crystal, system, method, zero-point energy correction [eV]
gaseous As(iPr)3, name: triisopropylarsine, ωB97X-D3(BJ), 7.748
gaseous BCl2(NC4H8)⁺, "doublet, cation of: dichloro(pyrrolidino)borane", ωB97X-D3(BJ), 3.428
gaseous Y(NCO)3, name: tris(isocyanato)yttrium, ωB97X-D3(BJ), 1.060
gaseous Zr(NMe2)3(OSiH3), name: tris(dimethylamido)(siloxo)zirconium, ωB97X-D3(BJ), 7.478
gaseous TeCl(OtBu)⁻, "doublet, anion of: (tert-butoxo)chlorotellurium", ωB97X-D3(BJ), 3.421
gaseous SeMe(NiPr2)⁻, "doublet, in loosely held pieces, anion of: (diisopropylamido)(methyl)selenium", ωB97X-D3(BJ), 6.240
gaseous CoCp(NMe3)⁺, "quartet, cation of: (cyclopentadienyl)(trimethylamine)cobalt", ωB97X-D3(BJ), 5.683